{"compound": "clean titanium (0001) surface", "system": "ordered monolayer of the amine C8H19N (R-NH2 → RNH2*, R = octyl), grafting density 4.49 molecules/nm², 1 per simulation cell", "method": "BEEF-vdW on rev-vdW-DF2 geometries", "remark": "not checked against measurements; r2SCAN+rVV10's magnetism here may be an artefact", "work function of the uncoated surface [eV]": 4.53}